Calculated properties

Within DFT-r2SCAN, Hf on Si's site next to a vacancy of Si in α-quartz SiO2 in P3221 (charge 0) (remark: such values missed their lab check) is found to have an initial-state O 1s binding-energy shift from the perfect crystal (one atom 3.8 Å from the defect's centre) of 0.35 eV, an initial-state O 1s binding-energy shift from the perfect crystal (one atom 3.9 Å from the defect's centre) of 0.16 eV and an initial-state Si 2p binding-energy shift from the perfect crystal (one atom 4.0 Å from the defect's centre) of -0.35 eV.
one C dopant at a first-layer Ir lattice site of the Ir(111) slab (carbon relaxes away from the ideal site) was studied in BEEF-vdW on rescaled rev-vdW-DF2 geometries (remark: the same calculation in rev-vdW-DF2 missed its lab check on pure metals; metastable, as the impurity lies lower away from the site), where its substitution energy (C taken from gaseous CH4 minus 2 H2, Ir returned to solid Ir) equals 3.72 eV and its segregation energy (from the like site 4.4 Å deep, negative if this site is favored) equals -0.80 eV.
Within HSE06 on r2SCAN+rVV10 geometries, a NaCl-type MgO–CaO superlattice with (110) orientation (repeating sequence of 1 then 1 cation planes, unstressed cell) (remark: not checked against measurements) is found to have an energy relative to 0.5 rock-salt MgO + 0.5 rock-salt CaO of 346.4 meV per formula unit.
Within r2SCAN+rVV10 on r2SCAN geometries, an extra Rh atom in fluorosilicate glass (SiOF) with 7% F (charge +2, Fermi level at mid-gap, mean over cells' lowest sites) (remark: not checked against measurements; the glass is a bond-switching model) is found to have a solution energy (against bulk Rh) of 6.30 eV and a solution energy (against a free Rh atom) of 0.51 eV.
Within r2SCAN+rVV10//rev-vdW-DF2, the conversion of adsorbed H₂O and adsorbed fluorine into adsorbed HF and adsorbed OH on Co(0001) (remark: the same calculation in rev-vdW-DF2 missed its lab check) is found to have an activation barrier from the separately adsorbed reactants of 0.41 eV.
Within scalar-relativistic PBE0, a two-atom system of uncharged Cl and W in free space (lowest electronic state found, unrestricted calculation) (remark: unlike r2SCAN's) is found to have a net number of unpaired spins (1.4 Å apart) of 3.
the conversion of adsorbed CH₃C(O)CHCHCHCHCH and adsorbed oxygen into adsorbed CH₂C(O)CHCHCHCHCH and adsorbed OH on Mo(110) was studied in r2SCAN+rVV10//rev-vdW-DF2 (remark: the same calculation in rev-vdW-DF2 missed its lab check; the barrier may be too low, as DFT didn't follow the whole path), where its activation barrier from the separately adsorbed reactants equals 1.40 eV.
P on Ta's site in amorphous Ta2N (mean over sites) was studied in PBEsol on r2SCAN geometries (remark: not checked against measurements; a learned potential made the glass; some hops differ from the host atom's; only 1 site gave a value; sites were chosen for an easy hop of the host's atom), where its binding energy to a neighbouring Ta vacancy (positive if they attract) equals 0.33 eV and its activation energy of the vacancy hop relative to Ta's own (barrier difference less binding) equals -0.54 eV.
Within r2SCAN+rVV10, monoclinic (P21/c) Hf0.5Zr0.5O2 with Ge on 3.12% of the cation sites (stress-free, one quasi-random Zr16Hf15GeO64 cell) is found to have a mean Bader charge of Ge of 2.51 e, a mean Bader charge of Hf of 2.72 e, a mean Bader charge of Zr of 2.68 e and a mean Bader charge of O of -1.35 e.
Within r2SCAN+rVV10//rev-vdW-DF2, acac adsorbed on Si-terminated NiSi2(111) (acac: acetylacetonate) (remark: the same calculation in rev-vdW-DF2 missed its lab check) is found to have a formation energy (against CH4(g), H2O(g) and H2(g)) of 4.54 eV.
Within r2SCAN+rVV10, the reaction Ni* + Al(CH3)3(g) → [1 Al in Ni's place, with 1 CH3 adsorbed]* + Ni(CH3)2(g) at a top Ni atom (originally bonded to 5 O) on clean NiO(100) slab (surface unit cell of 1.38 nm²) (remark: not checked against measurements; another spin state is close in energy) is found to have a reaction energy of the conversion of -0.37 eV.
Ca1 Ge2 Pt1 in Immm, no. 71 (relaxed using the r2SCAN functional, a the shortest axis and c the longest) was studied in r2SCAN+SOC + Boltzmann transport with a constant mean free path (remark: the same calculation in r2SCAN missed its lab check; a component's sign depends on the scattering that is assumed; so anisotropic that a polycrystal's value can lie far from the mean), where its ordinary weak-field Hall coefficient at 295 K (negative if electron-like) (field along a) equals -2.08 ×10⁻¹⁰ m³/C, its ordinary weak-field Hall coefficient at 295 K (negative if electron-like) (field along b) equals 1.79 ×10⁻¹⁰ m³/C, its ordinary weak-field Hall coefficient at 295 K (negative if electron-like) (field along c) equals -0.085 ×10⁻¹⁰ m³/C and its ordinary weak-field Hall coefficient at 295 K (negative if electron-like) (averaged over directions) equals -0.124 ×10⁻¹⁰ m³/C.
Within PW6B95-D3(BJ)//ωB97X-D3(BJ), the gas-phase ligand substitution of AlF₃ with SiH₃N(CH₃)₂, giving Al(N(CH₃)₂)F₂ and releasing SiH₃F (remark: not checked against measurements) is found to have a reaction enthalpy at 298 K of -1.1 kJ/mol.
gaseous GaMe(iBu) (name: isobutyl(methyl)gallium) was studied in binary-encounter-Bethe (BEB) theory on Hartree-Fock orbitals with an ωB97M-V threshold (remark: not checked against measurements), where its peak total electron-impact ionization cross section equals 17.2 Å² and its electron energy at the peak of the ionization cross section equals 72 eV.
The removal of one surface atom as Ge(g) on initially bare Ge(100), with buckled dimers (p(2×2)), after adsorbing 3.1 O per nm² (1.28 nm² cell) was studied in HSE06//r2SCAN+rVV10 (remark: not checked against measurements; a rebuilt layer, which a real surface needn't reach; an upper bound), where its removal energy (at the easiest site found, with any ligands taken from the surface) equals 4.10 eV.
aqueous Ge–Ge hydrolysis of the germanium model cluster Ge(GeH₃)(OH)₂–GeH₃ (model with 3 extra explicit waters, reacting associatively in pure water) was studied in PBE0-D3(BJ)/SMD//B3LYP-D4 (remark: this method missed its lab check), where its Gibbs energy of the reactant complex relative to the separated reactants (25 °C) equals 4.1 kJ/mol, its Gibbs energy of the first intermediate relative to the separated reactants (adduct, 25 °C) equals 100.1 kJ/mol, its Gibbs energy of the second transition state relative to the separated reactants (Ge-Ge breaks, 25 °C) equals 129.7 kJ/mol, its Gibbs energy of the second intermediate relative to the separated reactants (with the bond broken and a new group on the center, 25 °C) equals 123.8 kJ/mol and its Gibbs energy of the product complex relative to the separated reactants (25 °C) equals 12.4 kJ/mol.